At the DFT-PBE level, Pb6HgZnSe8 [P2/m] shows a mean Hg-site bond distance (CN = 6) of 3.146 Å.
According to DFT-PBEsol, SnHg3Se2Te2 [C2/m] has a mean Hg-site bond distance (CN = 6) of 2.950 Å.
According to DFT-PBE, HgSb4 [P2_1/c] has a mean Hg-site bond distance (CN = 6) of 3.275 Å.
According to DFT (LDA), Li3Hg2SbO6 [C2/m] has a mean Hg-site bond distance (CN = 6) of 2.384 Å.